[PBE0-D3(BJ)] gaseous InMe3(PH3): molecular dipole = 2.95 D, energy of the highest-lying occupied molecular orbital = -6.65 eV, calculated HOMO–LUMO gap = 6.05 eV, zero-point vibrational correction = 344.9 kJ/mol, standard molar entropy S°_m(298 K) = 458 J/(mol K), strongest infrared absorption peak, harmonic wavenumber = 704 cm⁻¹
[PBE0-D3(BJ)] gaseous Nb(SiMe3)Cl4: molecular dipole = 2.14 D, energy of the highest-lying occupied molecular orbital = -7.14 eV, calculated HOMO–LUMO gap = 3.73 eV, zero-point vibrational correction = 307.4 kJ/mol, standard molar entropy S°_m(298 K) = 538 J/(mol K), strongest infrared absorption peak, harmonic wavenumber = 853 cm⁻¹
[rev-vdW-DF2] gaseous C6H18SSi2 (SMILES C[Si](C)(C)S[Si](C)(C)C), from the crystal with space group C2/c, 2 formula units per primitive cell: total dipole moment μ_tot = 1.64 D, harmonic wavenumber of the lowest-frequency vibrational mode = 50 cm⁻¹, average Si–S bond length = 2.163 angstrom, average Si–C bond length = 1.879 angstrom
[scalar-relativistic r²SCAN] an isolated pair of neutral Ge and Lu atoms, lowest electronic state found, positive if the Lu end is positive: dipole moment μ at an interatomic distance of 0.35 Å = -0.16 D, dipole moment μ at an interatomic distance of 0.4 Å = 2.11 D, dipole moment μ at an interatomic distance of 0.45 Å = 2.26 D, dipole moment μ at an interatomic distance of 0.5 Å = 2.28 D, dipole moment μ at an interatomic distance of 0.6 Å = 3.87 D, dipole moment μ at an interatomic distance of 0.7 Å = 4.66 D
[scalar-relativistic r²SCAN] Rb + Lu system (two neutral atoms in free space), lowest state found, positive when the dipole vector (− to +) points toward Lu: dipole moment μ at an interatomic distance of 0.8 Å = -3.33 D, dipole moment μ at an interatomic distance of 0.9 Å = -2.32 D, dipole moment μ at an interatomic distance of 1 Å = -1.56 D, dipole moment μ at an interatomic distance of 1.1 Å = -1.21 D, dipole moment μ at an interatomic distance of 1.2 Å = -0.27 D, dipole moment μ at an interatomic distance of 1.3 Å = -0.25 D
[scalar-relativistic r²SCAN] an isolated pair of neutral Lu and Ir atoms, lowest electronic state found, positive if the Ir end is positive: dipole moment μ at an interatomic distance of 0.45 Å = 0.36 D, dipole moment μ at an interatomic distance of 0.5 Å = -1.46 D, dipole moment μ at an interatomic distance of 0.6 Å = -0.67 D, dipole moment μ at an interatomic distance of 0.7 Å = -4.94 D, dipole moment μ at an interatomic distance of 0.8 Å = -4.10 D, dipole moment μ at an interatomic distance of 0.9 Å = -3.49 D
[scalar-relativistic r²SCAN] an isolated pair of neutral Ti and V atoms, lowest electronic state found, positive if the V end is positive: dipole moment μ at an interatomic distance of 1.8 Å = -0.57 D
[ωB97M-V without VV10//ωB97X-D3(BJ)] gaseous RhMe3, name: trimethylrhodium: μ_tot = 1.29 D
[ωB97X-D3(BJ)] gaseous Al(N(CH3)2)2Cl: μ_tot = 2.26 D
[ωB97X-D3(BJ)] gaseous W(OC6H5)F5: μ_tot = 4.94 D
[scalar-relativistic r²SCAN] Co + Cu system (two neutral atoms in free space), lowest state found, positive when the dipole vector (− to +) points toward Cu: dipole moment μ at an interatomic distance of 0.25 Å = -0.09 D, dipole moment μ at an interatomic distance of 0.3 Å = -2.48 D, dipole moment μ at an interatomic distance of 0.35 Å = -1.02 D, dipole moment μ at an interatomic distance of 0.4 Å = -0.47 D, dipole moment μ at an interatomic distance of 0.45 Å = -1.24 D, dipole moment μ at an interatomic distance of 0.5 Å = -0.48 D
[ωB97M-V without VV10//ωB97X-D3(BJ)] gaseous Mo(C4H6)(CO)4, name: (butadiene)tetracarbonylmolybdenum: μ_tot = 3.01 D
[scalar-relativistic r²SCAN] Sc + Re system (two neutral atoms in free space), lowest state found, positive when the dipole vector (− to +) points toward Re: dipole moment μ at an interatomic distance of 0.3 Å = 0.22 D, dipole moment μ at an interatomic distance of 0.35 Å = 3.45 D, dipole moment μ at an interatomic distance of 0.4 Å = 2.27 D, dipole moment μ at an interatomic distance of 0.45 Å = 0.29 D, dipole moment μ at an interatomic distance of 0.5 Å = -1.57 D, dipole moment μ at an interatomic distance of 0.6 Å = -2.18 D
[rev-vdW-DF2] gaseous CuC5H7N2, the monomer of Cu3(C5H7N2)3 (C5H7N2 has SMILES Cc1cc(C)[n-]n1), from the crystal with space group P-1, 2 formula units per primitive cell: total dipole moment μ_tot = 3.91 D
[ωB97M-V without VV10//ωB97X-D3(BJ)] gaseous ZnEtBr, name: bromo(ethyl)zinc: μ_tot = 2.59 D
[scalar-relativistic r²SCAN] an isolated pair of neutral Be and Re atoms, lowest electronic state found, positive if the Re end is positive: dipole moment μ at an interatomic distance of 0.15 Å = 0.35 D, dipole moment μ at an interatomic distance of 0.2 Å = 0.42 D, dipole moment μ at an interatomic distance of 0.25 Å = 0.90 D, dipole moment μ at an interatomic distance of 0.3 Å = 1.11 D, dipole moment μ at an interatomic distance of 0.35 Å = 1.29 D, dipole moment μ at an interatomic distance of 0.4 Å = 1.42 D
[PBE0-D3(BJ)] gaseous Sb(NEt2)3: molecular dipole = 0.22 D, energy of the highest-lying occupied molecular orbital = -5.71 eV, calculated HOMO–LUMO gap = 5.48 eV, zero-point vibrational correction = 1093.8 kJ/mol, standard molar entropy S°_m(298 K) = 663 J/(mol K), strongest infrared absorption peak, harmonic wavenumber = 3119 cm⁻¹
[PBE0-D3(BJ)] gaseous CF3I: molecular dipole = 0.75 D, energy of the highest-lying occupied molecular orbital = -8.29 eV, calculated HOMO–LUMO gap = 6.42 eV, zero-point vibrational correction = 36.9 kJ/mol, standard molar entropy S°_m(298 K) = 307 J/(mol K), strongest infrared absorption peak, harmonic wavenumber = 1081 cm⁻¹
[scalar-relativistic r²SCAN] Kr + Ir system (two neutral atoms in free space), lowest state found, positive when the dipole vector (− to +) points toward Ir: dipole moment μ at an interatomic distance of 0.8 Å = -0.52 D, dipole moment μ at an interatomic distance of 0.9 Å = -0.97 D, dipole moment μ at an interatomic distance of 1 Å = -0.84 D, dipole moment μ at an interatomic distance of 1.1 Å = -0.20 D, dipole moment μ at an interatomic distance of 1.2 Å = 0.21 D, dipole moment μ at an interatomic distance of 1.3 Å = 0.34 D
[ωB97X-D3(BJ)] gaseous HfF3I: μ_tot = 0.33 D
[scalar-relativistic r²SCAN] Nb + La system (two neutral atoms in free space), lowest state found, positive when the dipole vector (− to +) points toward La: dipole moment μ at an interatomic distance of 0.35 Å = -0.27 D, dipole moment μ at an interatomic distance of 0.4 Å = -4.20 D, dipole moment μ at an interatomic distance of 0.45 Å = -3.30 D, dipole moment μ at an interatomic distance of 0.5 Å = -2.10 D, dipole moment μ at an interatomic distance of 0.6 Å = -1.88 D, dipole moment μ at an interatomic distance of 0.7 Å = -1.32 D
[ωB97M-V without VV10//ωB97X-D3(BJ)] gaseous SiFI, name: fluoroiodosilylene: μ_tot = 1.24 D
[ωB97X-D3(BJ)] gaseous RuH(dmbd)I(CO)2, dmbd: 2,3-dimethylbutadiene (remark: a species has a lower, rearranged form): μ_tot = 6.69 D
[ωB97X-D3(BJ)] gaseous WHCp2: μ_tot = 1.03 D
[ωB97X-D3(BJ)] gaseous Co(CH3C(O)CHC(CH2)O)(acac), acac: acetylacetonate: μ_tot = 0.53 D
[PBE0-D3(BJ)] gaseous ZrCp(NEt2)3: molecular dipole = 0.36 D, energy of the highest-lying occupied molecular orbital = -5.57 eV, calculated HOMO–LUMO gap = 5.33 eV, zero-point vibrational correction = 1313.8 kJ/mol, standard molar entropy S°_m(298 K) = 735 J/(mol K), strongest infrared absorption peak, harmonic wavenumber = 2999 cm⁻¹
[scalar-relativistic r²SCAN] Ar + Ti system (two neutral atoms in free space), lowest state found, positive when the dipole vector (− to +) points toward Ti: dipole moment μ at an interatomic distance of 0.2 Å = -2.32 D, dipole moment μ at an interatomic distance of 0.25 Å = -1.63 D, dipole moment μ at an interatomic distance of 0.3 Å = -2.32 D, dipole moment μ at an interatomic distance of 0.35 Å = -2.55 D, dipole moment μ at an interatomic distance of 0.4 Å = 1.95 D, dipole moment μ at an interatomic distance of 0.45 Å = 4.72 D
[scalar-relativistic r²SCAN] He + Ag system (two neutral atoms in free space), lowest state found, positive when the dipole vector (− to +) points toward Ag: dipole moment μ at an interatomic distance of 1.3 Å = -2.50 D, dipole moment μ at an interatomic distance of 1.4 Å = -2.46 D, dipole moment μ at an interatomic distance of 1.5 Å = -2.36 D, dipole moment μ at an interatomic distance of 1.6 Å = -2.22 D, dipole moment μ at an interatomic distance of 1.8 Å = -1.87 D, dipole moment μ at an interatomic distance of 2 Å = -1.50 D
[ωB97X-D3(BJ)] gaseous MoO(OSi(OSiH3)3)Br2F: μ_tot = 3.09 D
[ωB97X-D3(BJ)] gaseous Cu(CH3N(CH2)CH2CH(CH3)O)(dmap), dmap: 1-dimethylamino-2-propoxide: μ_tot = 1.67 D
[ωB97M-V without VV10//ωB97X-D3(BJ)] gaseous SiEt(OMe), name: ethyl(methoxo)silicon: μ_tot = 0.67 D
[PBE0-D3(BJ)] gaseous IrCl(cod), cod: 1,5-cyclooctadiene: molecular dipole = 4.38 D, energy of the highest-lying occupied molecular orbital = -6.33 eV, calculated HOMO–LUMO gap = 4.27 eV, zero-point vibrational correction = 484.7 kJ/mol, standard molar entropy S°_m(298 K) = 414 J/(mol K), strongest infrared absorption peak, harmonic wavenumber = 3030 cm⁻¹